r2SCAN with HSE06 band edges run on zinc-blende BP in F-43m, In on B's site, in the growth that favours it most, with chemical potentials relative to the elements of -0.05 eV for In and -0.26 eV for B (remark: not converged with the cell's size; not checked against measurements) finished: formation energy with Fermi level at valence band top (charge 0) = 4.42 eV, formation energy with Fermi level in mid gap = 4.42 eV
r2SCAN with HSE06 band edges run on zinc-blende aluminum arsenide, cadmium replacing aluminum, in the growth that favours it most, with chemical potentials relative to the elements of -0.23 eV for Cd and -1.15 eV for Al (remark: not checked against measurements) finished: formation energy with Fermi level at valence band top (charge 0) = 0.95 eV, formation energy with Fermi level at valence band top (charge -1) = 1.46 eV, formation energy with Fermi level in mid gap = 0.42 eV
r2SCAN+rVV10 with HSE06 band edges run on alpha-tin monoxide in P4/nmm, hafnium replacing tin, in the growth that favours it most, with chemical potentials relative to the elements of -5.73 eV for Hf and 0 eV for Sn (remark: an unsure finite-size correction; not checked against measurements) finished: formation energy with Fermi level at valence band top (charge +1) = 3.12 eV, formation energy with Fermi level in mid gap = 3.25 eV
HSE06 run on HfO2 in Pca21, Ta on Hf's site, with the pure elements as reservoirs (remark: an unsure finite-size correction; a hybrid suits this metal reservoir poorly; not checked against measurements) finished: formation energy with Fermi level at valence band top (charge -5) = 30.53 eV
r2SCAN with HSE06 band edges run on monoclinic ZrO2 in P21/c, Cr on Zr's site, in the growth that favours it most, with chemical potentials relative to the elements of -4.49 eV for Cr and -9.04 eV for Zr (remark: not checked against measurements) finished: formation energy with Fermi level at valence band top (charge +2) = -0.80 eV, formation energy with Fermi level at valence band top (charge +1) = 0.19 eV, formation energy with Fermi level at valence band top (charge 0) = 1.51 eV, formation energy with Fermi level at valence band top (charge -1) = 3.43 eV, formation energy with Fermi level at valence band top (charge -2) = 8.10 eV, formation energy with Fermi level in mid gap = 0.83 eV
HSE06 run on rutile (titanium dioxide), interstitial argon atom, with the pure elements as reservoirs (remark: a lower state may be missing; not checked against measurements) finished: formation energy with Fermi level at valence band top (charge 0) = 6.95 eV
r2SCAN with HSE06 band edges run on PZT 50/50 in R3m, aluminum replacing titanium, in the growth that favours it most, with chemical potentials relative to the elements of -6.62 eV for Al and -8.05 eV for Ti (remark: not checked against measurements) finished: formation energy with Fermi level at valence band top (charge +1) = 1.75 eV, formation energy with Fermi level at valence band top (charge -1) = 1.97 eV, formation energy with Fermi level in mid gap = 0.03 eV
r2SCAN with HSE06 band edges run on tetragonal rutile tin dioxide, rhenium replacing tin, in the growth that favours it most, with chemical potentials relative to the elements of 0 eV for Re and -0.68 eV for Sn (remark: not checked against measurements) finished: formation energy with Fermi level at valence band top (charge +3) = -4.50 eV, formation energy with Fermi level at valence band top (charge +2) = -4.03 eV, formation energy with Fermi level at valence band top (charge +1) = -2.16 eV, formation energy with Fermi level at valence band top (charge 0) = 0.48 eV, formation energy with Fermi level in mid gap = -1.18 eV
r2SCAN with HSE06 band edges run on YAl3N4 in Cm, arsenic replacing yttrium, an ordered alloy, in the growth that favours it most, with chemical potentials relative to the elements of -0.75 eV for As and -2.89 eV for Y (remark: the host itself is unstable; the chemical potentials are unsure; not checked against measurements) finished: formation energy with Fermi level at valence band top (charge +2) = -3.33 eV, formation energy with Fermi level at valence band top (charge 0) = 2.18 eV
r2SCAN with HSE06 band edges run on wurtzite aluminum nitride in P63mc, germanium replacing aluminum, in the growth that favours it most, with chemical potentials relative to the elements of 0 eV for Ge and -2.23 eV for Al (remark: not checked against measurements) finished: formation energy with Fermi level at valence band top (charge +1) = -1.99 eV, formation energy with Fermi level at valence band top (charge -1) = 7.54 eV, formation energy with Fermi level at valence band top (charge -2) = 13.48 eV, formation energy with Fermi level in mid gap = 0.80 eV
HSE06 run on cubic Y2O3 in Ia-3, S on O's site, with the pure elements as reservoirs (remark: an unsure finite-size correction; not checked against measurements) finished: formation energy with Fermi level at valence band top (charge +6) = -3.84 eV
r2SCAN with HSE06 band edges + a hydrogenic model with r2SCAN's band mass run on rock-salt magnesium oxide, interstitial lithium atom, in the growth that favours it most, with chemical potentials relative to the elements of -0.04 eV for Li (remark: a lower state may be missing; not checked against measurements) finished: formation energy with Fermi level at valence band top (charge 0) = 5.21 eV